First-principles data

WC gives SnSi2C3 (space group Cm) a mh* (harmonic average over directions) of 0.444 m_0.
DFT-PBEsol predicts that Ag3Cu5O4 (space group Cm) (remark: doubtful) has a mh* (harmonic average over directions) of 0.641 m_0.
DFT-PBEsol predicts that a sheet of ZrTiSn2S8 (+0.75% biaxial strain in its plane) has a mh* (harmonic average over directions) of 0.642 m_0, a strain energy per atom of 0.725 meV atom⁻¹ and an average in-plane stress (tensile positive) of 0.611 N/m.
BLYP predicts that ordered Sn0.25Ge0.25Si0.5O2 (space group Imm2) ((010) biaxial strain, ε∥ = +2%, ε⊥ = 0) has a mh* (harmonic average over directions) of 1.387 m_0.
DFT-PBE predicts that CaAl2HfO6 (space group Imm2) has a mh* (harmonic average over directions) of 1.191 m_0.
DFT-PBE gives Na3NbO8 (space group I-42m) (+2% biaxial strain in the (001) plane, other dimensions held) (remark: doubtful) a mh* (harmonic average over directions) of 6.286 m_0.
DFT-PBEsol gives ordered CsAl0.5Ga0.5S2 (space group C2) ((001) biaxial strain, ε∥ = +2.4%, ε⊥ = 0) (remark: doubtful) a mh* (harmonic average over directions) of 2.590 m_0.
DFT-PBE gives Pb7S6Se (space group C2/m) (-1% uniaxial strain along [001]) (remark: doubtful) a mh* (harmonic average over directions) of 0.144 m_0.
DFT (LDA) gives ordered PbHf0.5Ti0.5O3 (space group Fm-3m) ((001) biaxial strain, ε∥ = +2%, ε⊥ = 0) a mh* (harmonic average over directions) of 0.425 m_0, a strain energy per atom of 13.30 meV atom⁻¹ and an average in-plane stress (tensile positive) of 8.468 GPa.
r²SCAN+rVV10 predicts that ordered GaP0.25As0.25Sb0.5 (space group Cm) has a mh* (harmonic average over directions) of 0.102 m_0.
DFT-PBEsol gives HfSnO4 (space group Cmmm) (-1% [010] uniaxial strain) a mh* (harmonic average over directions) of 1.635 m_0, a strain energy per atom of 1.739 meV atom⁻¹ and a uniaxial stress (+ tensile, − compressive) of -4.201 GPa.
DFT-PBEsol gives ordered Cd0.75Mg0.25Se0.75Te0.25 (space group P3m1) a mh* (harmonic average over directions) of 0.298 m_0.
DFT-r2SCAN predicts that ordered W0.5Mo0.5O3 (space group Cmm2) (remark: doubtful) has a mh* (harmonic average over directions) of 1.665 m_0.
revPBE gives MgZnSe2 (space group P3m1) a mh* (harmonic average over directions) of 0.363 m_0.
DFT-PBE gives GeZrO4 (space group P21/m) (+2% uniaxial strain along [010]) (remark: doubtful) a mh* (harmonic average over directions) of 2.933 m_0.
revPBE gives PbCdTe2 (space group R3m) a mh* (harmonic average over directions) of 0.572 m_0.
DFT-r2SCAN gives beta-Si3N4 (space group P63/m) (+2.4% [1-100] uniaxial strain) a mh* (harmonic average over directions) of 1.052 m_0, a strain energy per atom of 6.419 meV atom⁻¹ and a uniaxial stress (+ tensile, − compressive) of 8.440 GPa.
MS2 predicts that Mg3CdZn2Te6 (space group P3m1) has a mh* (harmonic average over directions) of 0.382 m_0.
DFT (LDA) gives BaSrFeH6 (space group F-43m) a mh* (harmonic average over directions) of 6.335 m_0.
DFT-r2SCAN gives Cd3ZnPbSeTe4 (space group C222) (remark: doubtful) a mh* (harmonic average over directions) of 0.537 m_0.
DFT-PBEsol predicts that alpha-cristobalite-like CO2 ((001) biaxial strain, ε∥ = -3.6%, ε⊥ = 0) has a mh* (harmonic average over directions) of 1.359 m_0, a strain energy per atom of 26.27 meV atom⁻¹ and an average in-plane stress (tensile positive) of -15.74 GPa.
DFT-PBEsol predicts that YNbO4 (space group P2/c) has a mh* (harmonic average over directions) of 1.715 m_0, a G_Hill of 69.91 GPa, an aggregate Young's modulus Y (VRH) of 183.2 GPa, a νH of 0.310 and an aggregate compressional wave velocity VP of 6.700 km/s.
revPBE+D3(BJ) gives Ga5InP4As2 (space group Cm) a mh* (harmonic average over directions) of 0.188 m_0.
DFT-PBEsol predicts that GaAl2B2As5 (space group Imm2) (remark: doubtful: the gap is so narrow that the bands may be inverted) has a mh* (harmonic average over directions) of 0.226 m_0.